Crystal; Space group; System; Functional; Remark; Formation energy [eV/atom]
Ag3CdNiSe4 (silver cadmium nickel selenide); P-43m, No. 215; -; PBE; -; -0.07
Zn2AsBr; P3m1, No. 156; -; PBEsol; -; -0.34
La2NClI2; P-4m2, No. 115; -; SevenNet-l3i5 (machine-learned potential); -; -1.42
Si4Ge2CSn; P3m1, No. 156; P3m1 configuration, 27% heteroatomic pairs; PET-MAD-S 1.6 (machine-learned potential); -; 0.31
HfGeSiN4; I212121; -; PBEsol; doubtful; -0.97
BaTiS3 (barium titanium sulfide); P63/mmc, No. 194; -; r2SCAN+D3(BJ)-ATM; doubtful: it includes the strain energy of another functional's geometry; -2.02
TaZrTi2O8 (tantalum zirconium titanium oxide); Cmm2, No. 35; -; PBEsol; -; -3.14
Na2HgI4 (sodium mercury iodide); I-4, No. 82; -; PBEsol; -; -0.98